r2SCAN+rVV10 predicts that a Mg atom (in C5H5Mg; bonded to 5 C, and to 3 O of the surface) of the adsorbed product of the step O-H* + MgCp2 → O-Mg(C5H5)* + CpH on HfO2(-111) (monoclinic, hydroxylated, 2.3 terminal OH + 2.3 bridging OH + 2.3 H2O per nm²) (θ = 0.76 nm⁻²) (remark: the product may have lower forms) has a shortest bond length Mg-C of 2.40 Å, a longest bond length Mg-C of 2.48 Å, a shortest bond length Mg-O (to the surface) of 1.94 Å, a longest bond length Mg-O (to the surface) of 2.17 Å and a height above the adsorbate-free surface's top heavy atom of 0.4 Å.